| Crystal | Symmetry | Functional | Remark | LaPdAs–SrPdAs mixing energy (P63/mmc endmembers as reference) [meV/atom] |
|---|---|---|---|---|
| strontium lanthanum palladium arsenide (SrLaPd2As2) | Imm2 | PBEsol | doubtful | -6.612 |